DFT results

- KSi (I4$_1$/acd): r2SCAN elastic constant (C11) 31.4 GPa, elastic constant (C12) 11.8 GPa, elastic constant (C13) 12.0 GPa, elastic constant (C33) 35.3 GPa, elastic constant (C44) 12.2 GPa, elastic constant (C66) 12.8 GPa
- V$_3$Mo$_2$Cr$_2$ (C2/m): r2SCAN elastic constant (C46) -5.2 GPa